Computed values

Calculations on Cu₂GaO₄Sc (space group #164) ((0001)-plane biaxial strain: +3%) with DFT (PBE) yield a strain along the (0001) plane normal of -1.422 %.
Calculations on Ni3TeO6 (space group R3) (-2% biaxial strain in the (0001) plane) with DFT (PBEsol) yield a strain along the (0001) plane normal of 2.201 %.
Calculations on ordered In₀.₅Ga₀.₅Se₀.₅Te₀.₅ (space group #164) ((0001)-plane biaxial strain: -1%) with PBE+D3(BJ) yield a strain along the (0001) plane normal of 0.781 %.
Calculations on CaZn2P2 (space group P-3m1) (-2% biaxial strain in the (0001) plane) with DFT (PBEsol) yield a strain along the (0001) plane normal of 1.123 %.
With DFT (PBEsol), we obtain for ordered Mg₀.₅Zn₀.₅O (space group #156) ((0001)-plane biaxial strain: -4.5%) a strain along the (0001) plane normal of 4.536 %.
With rev-vdW-DF2, we obtain for 2H-I₂Pb ((0001)-plane biaxial strain: +1.5%) a strain along the (0001) plane normal of -1.476 %.
Calculations on Ge₄Ru₃Si (space group #156) ((0001)-plane biaxial strain: -0.75%) with r2SCAN meta-GGA yield a strain along the (0001) plane normal of 0.665 %.
Calculations on Ge₃N₄ (space group #159) ((0001)-plane biaxial strain: -0.8%) with DFT (PBEsol) yield a strain along the (0001) plane normal of 0.536 %.
With PBE+D3(BJ), we obtain for BiSb₃SeTe₅ (space group #160) ((0001)-plane biaxial strain: +1%) a strain along the (0001) plane normal of -1.049 %.
With PBE+D3(BJ), we obtain for 1T-Se₂Ta (space group #164) ((0001)-plane biaxial strain: -3%) a strain along the (0001) plane normal of 1.641 %.
With DFT (PBEsol), we obtain for BiTe (space group #166) ((0001)-plane biaxial strain: +1.5%) a strain along the (0001) plane normal of -2.923 %.
With DFT (PBEsol), we obtain for SnSiGe2 (space group P31m) (+3% biaxial strain in the (0001) plane) a strain along the (0001) plane normal of -0.972 %.